According to r2SCAN+rVV10, Cs$_{3}$TlSe$_{3}$ (space group C2/m) has a m$_{e}$* (21° from c*) of 0.30 m_e, an electron effective mass along the b axis of 0.33 m_e and an electron effective mass along a direction 15° from [10$\bar{1}$] of 0.76 m_e.
At the DFT-r2SCAN level, Y$_{2}$Ni$_{2}$Sn (space group Cmmm) shows a DOS at the Fermi level (SOC included) of 0.61 per eV per atom.
According to DFT-r2SCAN, Y3Pt2Sn3 (space group P-62m) has an ε$_{2}$^inter(0.5 eV) of 54, an ε$_{2}$^inter(0.75 eV) of 76, an ε$_{2}$^inter(1 eV) of 42, an ε$_{2}$^inter(1.25 eV) of 21, an ε$_{2}$^inter(1.5 eV) of 21 and an ε$_{2}$^inter(2 eV) of 17.
According to DFT-HSE06, Cs$_{2}$ThCl$_{4}$F$_{2}$ (space group C2/m) has a calculated energy gap of 6.5 eV.
At the DFT-r2SCAN level, CaNiBN (space group P4/nmm) shows a d$_{NN}$(B–N) of 1.39 Å, a d$_{NN}$(Ni–B) of 2.10 Å and a d$_{NN}$(Ca–N) of 2.45 Å.
According to DFT-r2SCAN, Zr$_{2}$CoZn$_{3}$ (space group R$\bar{3}$m) has a density of states at the Fermi energy of 0.44 per eV per atom.
According to DFT-r2SCAN, AgPd$_{2}$Te$_{2}$ (space group C2/m) has a compression modulus of 51 GPa.
At the r2SCAN+U level, CaCo$_{4}$O$_{8}$ (space group C2/m) shows an elastic stiffness constant C$_{44}$ of 114 GPa, an elastic stiffness constant C$_{55}$ of 119 GPa, an elastic stiffness constant C$_{66}$ of 101 GPa, an elastic stiffness constant C$_{15}$ of 15.9 GPa, an elastic stiffness constant C$_{25}$ of 18.8 GPa and an elastic stiffness constant C$_{35}$ of -15.7 GPa.
At the r2SCAN+rVV10 shifted to the HSE06 gap level, C$_{5}$H$_{15}$Cl$_{2}$NPW (space group P$\bar{1}$) shows a photon energy at which the direct absorption coefficient reaches 1 μm⁻¹ of 3.20 eV, a calculated absorption onset relative to the band gap of 0.04 eV, a photon energy at which the direct absorption coefficient reaches 10 μm⁻¹ of 4.22 eV, an α$_{dir}$(589 nm) of 0.00 per μm and a limiting efficiency of a 0.5-micrometre-thick solar cell based on the direct absorption spectrum of 1.4 %.
At the r2SCAN shifted to the HSE06 gap level, La$_{3}$GdCu$_{2}$O$_{8}$ (space group P4mm) shows a calculated absorption onset relative to the band gap of 0.86 eV, a photon energy at which the direct absorption coefficient reaches 10 μm⁻¹ of 3.12 eV, an α$_{dir}$(589 nm) of 0.00 per μm and a limiting efficiency of a 0.5-micrometre-thick solar cell based on the direct absorption spectrum of 3.5 %.
According to DFT-r2SCAN, Ca$_{6}$CoN$_{5}$ (space group P6$_{3}$/mcm) has an E(VB) − E(VB−1) in the spin channel of the valence-band maximum of 0.00 eV.
According to DFT-HSE06, Cs$_{2}$PbBr$_{3}$Cl (space group Immm) has a calculated energy gap of 2.9 eV.